First-principles data

Within HSE06, the (100) face of KNa2CrO4 [I-42m] (14.4 Å thick) is found to have an electron affinity (EA) of 3.32 eV.
Within rVV10, a freestanding sheet of titanium dibromide (TiBr2) [C2/m] (3 ML) is found to have an electron affinity (EA) of 4.31 eV.
Within HSE06, the (110) face of KLiMgO2 [C2/m] (9.5 Å thick) is found to have an electron affinity (EA) of 1.22 eV.
Within LDA, a (010) film of YAlO3 (about 11 Å thick (on the ordered crystal's own axes)) is found to have an electron affinity (EA) of 2.93 eV.